{"compound": "gaseous ZnEt(NHtBu)", "system": "name: (tert-butylamido)(ethyl)zinc", "method": "ωB97M-V//ωB97X-D3(BJ)", "N 2p share of the orbital emptied by vertical ionization [%]": 82, "C 2p share of the orbital emptied by vertical ionization [%]": 9, "root-mean-square radius of the orbital emptied by vertical ionization [Å]": 1.5}
{"compound": "HfSiO4", "space_group": "I41/amd", "system": "F on O's site next to a vacancy of O, in its lowest form at each charge", "method": "DFT-r2SCAN", "remark": "not checked against measurements", "transition level above valence band (+3/+1) [eV]": 2.35, "pressure coefficient of the transition level's height above the valence band (+3/+1) [meV/GPa]": -24, "pressure coefficient of the transition level's depth below the conduction band (+3/+1) [meV/GPa]": 49}
{"compound": "GaAs (F-43m) with Se on 3.7% of the As sites (8.1×10²⁰ cm⁻³)", "system": "periodic array of neutral dopants, at the undoped r2SCAN lattice, no spin-orbit coupling", "method": "DFT-r2SCAN", "remark": "not checked against measurements; the Fermi level is uncertain; the sampled k-points may miss some valleys", "Fermi level above the conduction band edge [eV]": 0.845}
{"compound": "cation–anion codoped Pca2₁ Hf0.5Zr0.5O2 (Al on 3.12% of cation sites, F on 1.56% of anion sites)", "system": "at zero stress, one Zr16Hf15AlO63F SQS realization, spatially uniform switching, roles of polar and spacer layers exchanged", "method": "r2SCAN+rVV10", "mean travel of the anions relative to the cations [Å]": 0.533, "effective charge of an anion over its travel [e]": -1.94}
{"compound": "bare AlN(10-10)", "system": "gain peak (mostly the antisymmetric C-H stretch of CH3 bonded to N; the lower in wavenumber of 2 such) in the infrared difference spectrum (after less before, reacting groups only, field normal to the surface, 20 cm-1 line width) of the step SiMe3(NMe2) → SiMe3* + NMe2*, 0.9 nm² cell", "method": "r2SCAN+rVV10", "remark": "the product may have lower forms", "harmonic wavenumber [cm-1]": 2947}
{"compound": "vacancy-compensated Al-doped Pca2₁ HfO2, Al on 6.25% of cation sites and vacancies on 1.56% of O sites", "system": "ε = 0% (biaxial), (111) film, Hf30Al2O63 SQS supercell, uniform P reversal along the tetragonal-mediated path", "method": "DFT-r2SCAN", "remark": "not checked against measurements; the tetragonal structure is distorted", "switching barrier [meV per formula unit]": 50.4, "energy of the reversed state relative to the start, with the dopants left in place [meV per formula unit]": 35.9, "spontaneous polarization (half the charge switched along c) [μC/cm²]": 41.6}
{"compound": "6-atom Mg nucleus on a W(110) substrate", "system": "most stable isomer not lying flat on the surface", "method": "r2SCAN+rVV10", "shortest Mg-Mg distance within the cluster [Å]": 2.91, "shortest distance to a surface W atom [Å]": 2.80, "net Bader charge on the cluster [e]": 5.41, "net Hirshfeld spin moment on the cluster [μB]": 0.0, "adhesion energy against the free cluster frozen in this shape (positive if bound) [eV]": 11.02}
{"compound": "gas-phase reaction IrCp(C2H4)2 + NH3 → Ir(NH2)(C2H4)2 + CpH", "method": "transition-state theory on r2SCAN-D4//PBE0-D3(BJ)", "remark": "not checked against measurements; the saddle lies below the separated products; the barrier from the reactants' complex may be much higher", "log10 of the rate per molecule in s⁻¹ under 100 Pa of the co-reactant (200 °C)": -13.6, "log10 of the rate per molecule in s⁻¹ under 100 Pa of the co-reactant (300 °C)": -9.7, "log10 of the rate per molecule in s⁻¹ under 100 Pa of the co-reactant (400 °C)": -8.0}
{"compound": "o-Hf0.5Zr0.5O2 layer with a TiN(111) electrode on each side", "system": "N atom (bonded to 6 Ti at 2.13 to 2.16 Å; 3.0 Å from the defect's centre; 3.5 Å into the electrode from the electrode's outer plane that the polarization points towards) at an N vacancy (3.5 Å into the electrode from the electrode's outer plane that the polarization points towards) in a stack", "method": "DFT-r2SCAN", "remark": "one small model of the interface; the stack's own moments are left out", "Bader charge of N (ground state) [e]": -1.84}
{"compound": "Ir(111), with a quarter layer of O in fcc hollows (2×2)", "system": "reacted H2O2 (split into 2 × OH (on Ir)), coverage 0.98 per nm²", "method": "r2SCAN on r2SCAN+rVV10 geometries", "remark": "other products may be lower", "work function with the adsorbate [eV]": 5.67}
{"compound": "m-Hf0.5Zr0.5O2 (-111) slab in vacuum (P21/c, 5 cation layers)", "system": "Hf and Zr on alternating planes, each surface covered with 1 HCl per 44 Å² cell", "method": "r2SCAN on r2SCAN+rVV10 geometries", "remark": "not checked against measurements; sensitive to the arrangement of H", "magnitude of the difference between its faces' vacuum levels [eV]": 0.02}
{"compound": "monoclinic InGaZnO4 (indium gallium zinc oxide)", "space_group": "P2/m", "system": "substitutional P on the O site (P(O)), ordered cation arrangement, at the O site with 3 In and 1 Zn nearest neighbours, mean distance 2.12 Å, net magnetization 0 μB in charge state +7 and 1 μB in charge state +6, metastable structure in charge state +7", "method": "DD-r2SCAN", "remark": "it has rearranged away from the named sites; one charge is never the lowest (negative U); an unsure charge correction; one vibration describes it poorly; from an extrapolated curve; such values missed their lab check", "Huang Rhys factor (charge +6, from the geometry of charge +7)": 94}
{"compound": "pristine α-Al2O3(0001)", "system": "Cl atom (bonded to Al of the surface; Cl-surface Al 2.12 Å) of reacted SiH2Cl2 (split into SiH2 (on O) and 2 × Cl (on Al)), θ = 0.73 nm⁻²", "method": "PBEsol ΔSCF on r2SCAN+rVV10 geometries", "remark": "not checked against measurements; other products may be lower", "core-level Cl 2p3/2 binding-energy shift (relative to Cl bonded to Si in gaseous SiH2Cl2) [eV]": -2.97}
{"compound": "amorphous oxide with a metal composition of In:Ga:Zn = 2:2:1", "system": "Ga atom (bonded to 4 O at 1.81 to 1.89 Å) (the higher in coupling of 2 such), pristine, quenched model 6", "method": "LAK on r2SCAN geometries", "remark": "such values missed their lab check; a learned potential made the glass", "quadrupole coupling C_Q of ⁷¹Ga [MHz]": 21.2}
{"compound": "Mn substituting for Mo adjacent to V_Se in free-standing monolayer 2H-MoSe2", "method": "rev-vdW-DF2", "remark": "its spin or shape changed in this method; a lower bound, as the guest's own compounds aren't counted; not checked against measurements", "formation energy when neutral (Mo-rich, with Mn from α-Mn) [eV]": 2.59, "formation energy when neutral (Se-rich, with Mn from α-Mn) [eV]": 1.67}
{"compound": "aluminum solute at the Σ11[1-10](113) symmetrical tilt grain boundary in face-centered cubic rhodium", "system": "ground-state solute position, one solute per 0.84 nm² of boundary", "method": "DFT-r2SCAN", "shortest Al-Rh distance from the solute [Å]": 2.49, "Bader charge of the Al solute [e]": 2.09, "Voronoi volume of the Al solute [Å³]": 13.9}
{"compound": "alpha-gallium mononitride", "system": "substitutional Li on the Ga site (Li(Ga)), charge 0, spin 1, about Cs symmetry, nucleus: N with 3 Ga at 1.89 to 1.91 Å and 1 Li at 1.91 Å, 3.4 Å from the atom with the most spin, mean of 2 alike", "method": "DFT-HSE06", "net p spin on the atom (in its PAW sphere) [electrons]": 0.043}
{"compound": "diamond cubic Si", "space_group": "Fd-3m", "system": "interstitial Ru, charge 0, spin 1, about Td symmetry, nucleus: Ru with 10 Si at 2.43 to 2.74 Å, part of the defect and with the most spin", "method": "DD-PBE0 on HSE06 geometries", "remark": "not checked against measurements", "quadrupole coupling eQVzz/h of ¹⁰¹Ru [MHz]": 0.00}
{"compound": "hydroxylated m-HfO2(-111) with terminal and bridging OH coverages of 2.3 and 2.3 nm⁻²", "system": "O atom (in C12H27HfO3; bonded to C and Hf) of the adsorbed product of the step O-H* + Hf(OtBu)4 → O-Hf(OtBu)3* + tBuOH, θ = 0.76 nm⁻²", "method": "PBEsol ΔSCF on r2SCAN+rVV10 geometries", "remark": "its lab check passed, but had no case like this; the product may have lower forms", "core-level O 1s binding energy (from the vacuum level of the adsorbate-free surface, calibrated to one measured line) [eV]": 536.31, "core-level O 1s binding-energy shift (relative to the substrate's own line) [eV]": 0.96}
{"compound": "4H-carborundum", "system": "substitutional In on the C site (In(C)), 4H phase, 1×10²⁰ defects/cm³ on C h sites, +2 charge state, spin moment 3 μ_B each, excluding scattering by free carriers", "method": "HSE06 (partly with r2SCAN force constants) + T-matrix and Boltzmann transport", "remark": "the same calculation in r2SCAN missed its lab check on dopants that give free carriers; the defect's scattering is probably a little low; leaves out scattering by the defect's spin or reorientation; from a small supercell, whose images affect the defect strongly", "lattice thermal conductivity at 300 K (perpendicular to c) [W/(m K)]": 152, "lattice thermal conductivity at 300 K (along c) [W/(m K)]": 138}
{"compound": "wurtzite AlN doped with 16.7% B on the cation sites", "system": "(0001) growth plane, +3% biaxial strain, disorder represented by a single quasi-random Al40B8N48 supercell", "method": "DFT-r2SCAN", "remark": "not checked against measurements", "longitudinal sound speed along c at open circuit [km/s]": 10.88}
{"compound": "monoclinic gallium sesquioxide", "system": "missing O atom paired with substitutional Li on the Ga site (v(O)–Li(Ga)), ground-state structure at each charge state q", "method": "DD-r2SCAN", "remark": "the supercell may bias an open shell's anisotropy; not checked against measurements", "lowest principal value of the elastic dipole (positive if it expands the crystal) (charge +2, Fermi level at the valence band top) [eV]": 2.6, "middle principal value of the elastic dipole (positive if it expands the crystal) (charge +2, Fermi level at the valence band top) [eV]": 6.6, "highest principal value of the elastic dipole (positive if it expands the crystal) (charge +2, Fermi level at the valence band top) [eV]": 7.9}
{"compound": "TiN (100), bare", "system": "reaction RuO4 → RuO3* + O* at a full inhibitor layer of 1,3-dimethylimidazol-2-ylidene (bound by IMe → C5H7N2* + ½ H2; 3.4 per nm²), 1.78 nm² of surface per supercell", "method": "optB88-vdW//r2SCAN+rVV10", "remark": "not checked against measurements; its electronic state is in doubt; other bonds change too", "reaction energy (from the separated reactants to the adsorbed products) [eV]": -5.56}
{"compound": "tetragonal GeSi3", "space_group": "P-4m2", "system": "Cu interstitial (Cu(i)), ordered alloy", "method": "DD-RSH-CAM", "remark": "a lower state may be missing; this method missed its lab check", "highest stable charge [e]": 1, "lowest stable charge [e]": 0.00}
{"compound": "clean NiAl(110) slab", "system": "C atom (in a molecule with no bond to the surface; bonded to 3 H and C; one of 2 alike) of intact adsorbed Ru(EtCp)2, θ = 1.08 nm⁻²", "method": "r2SCAN+rVV10", "bond length C-H [Å]": 1.09, "bond length C-C [Å]": 1.52, "height above the adsorbate-free surface's top heavy atom [Å]": 4.0}
{"compound": "H/Ge(001)-(2×1), H-covered everywhere but the reaction site", "system": "reaction SiH4(g) → SiH3* + H* (dissociative adsorption; SiH3 goes to the Ge atom and H to the Sn atom) at the two atoms of one dimer (bare Ge and bare Sn), slab model with a 2.56 nm² lateral cell", "method": "transition-state theory on HSE06-D3(BJ)//r2SCAN+rVV10", "remark": "r2SCAN+rVV10 missed its lab check on barriers", "log10 of the rate of crossing the barrier in s⁻¹ (from the gas at 1 Torr, per free site, 300 °C)": -6.7, "log10 of the rate of crossing the barrier in s⁻¹ (from the gas at 1 Torr, per free site, 400 °C)": -5.2, "log10 of the rate of crossing the barrier in s⁻¹ (from the gas at 1 Torr, per free site, 500 °C)": -4.1, "log10 of the rate constant of crossing the barrier in s⁻¹ (from the adsorbed state, 300 °C)": -0.7, "log10 of the rate constant of crossing the barrier in s⁻¹ (from the adsorbed state, 400 °C)": 1.1, "log10 of the rate constant of crossing the barrier in s⁻¹ (from the adsorbed state, 500 °C)": 2.5}
{"compound": "amorphous SiO2 film surface with an areal OH density of 4.1/nm²", "system": "reaction OH* + MeSO3H → O3SMe* + H2O (MeSO3H = methanesulfonic acid), in-plane cell area 1.45 nm², pressure of the gas 10 Pa", "method": "transition-state theory on HSE06-D3(BJ)//r2SCAN+rVV10", "remark": "r2SCAN+rVV10 missed its lab check on sticking probabilities; one patch of a glass that a learned potential made; the slab has a lower form", "log10 of the net rate per site in s⁻¹, ignoring competing reactions (150 °C)": 2.8, "log10 of the net rate per site in s⁻¹, ignoring competing reactions (250 °C)": 2.6, "log10 of the net rate per site in s⁻¹, ignoring competing reactions (350 °C)": 1.7, "log10 of the net rate per site in s⁻¹, ignoring competing reactions (450 °C)": 1.0}
{"compound": "beta-trisilicon tetranitride", "system": "substitutional Sb on the Si site (Sb(Si)), total spin moment of 1 μB in the 0 charge state and 0 μB in the -1 charge state, with a metastable structure in the -1 charge state", "method": "DD-r2SCAN", "remark": "one charge is never the lowest (negative U)", "transition level above valence band (0/-1) [eV]": 4.31, "transition level below conduction band (0/-1) [eV]": 2.64}
{"compound": "amorphous In-Ga-Zn oxide (In:Ga:Zn = 4:2:3)", "system": "O atom (bonded to 2 In, 1 Ga and 1 Zn; 3.44 Å from the defect) at an O vacancy (charge +2; the missing O was bonded to 2 In and 1 Zn; nearest metals Zn at 2.0 Å, In at 2.4 Å, In at 2.6 Å, In at 3.1 Å and Zn at 3.1 Å)", "method": "DFT-r2SCAN", "remark": "not checked against measurements; a learned potential made the glass; without the cell's charged background, about 0.2 eV higher per unit of positive charge; with the core hole its sign may differ", "initial-state O 1s binding-energy shift (relative to its element's mean in the defect-free film) [eV]": 0.43, "initial-state O 1s binding-energy shift (relative to the same atom without the defect) [eV]": -0.01}
{"compound": "reaction IrO3(g) → IrO2(g) + O(g)", "method": "ωB97M-V//ωB97X-D3(BJ)", "remark": "not checked against measurements", "bond dissociation energy at 0 K [eV]": 4.10}
{"compound": "clean RuAl(110) slab", "system": "N atom (bonded to 2 C and Hf) of intact adsorbed HfCp(NMe2)3, θ = 1.00 nm⁻²", "method": "r2SCAN ΔSCF on r2SCAN+rVV10 geometries", "remark": "not checked against measurements; partly dissociated, with a bond stretched by over 18%; at best metastable, as a reacted form is lower", "initial-state part of the N 1s shift (relative to N bonded to 2 C and Hf in gaseous HfCp(NMe2)3, after adding the adsorbate-free surface's work function) [eV]": 1.38}
{"compound": "bare ruthenium(0001)", "system": "reaction Ru(tmm)(CO)3 → Ru(tmm)(CO)2* + CO* (Ru(tmm)(CO)3 = tricarbonyl(trimethylenemethane)ruthenium) at a full inhibitor layer of pyridine (bound by pyridine → pyridine*; 2.5 per nm²), 1.57 nm² of surface per supercell", "method": "optB88-vdW//r2SCAN+rVV10", "remark": "not checked against measurements; the inhibitors move aside, over an unknown barrier; the top may be a constrained point on the way into the layer", "transition-state energy (relative to the separated reactants) [eV]": 0.55, "shift of the transition-state energy by the inhibitor (inhibited less uninhibited surface, each at its best site) [eV]": 3.70}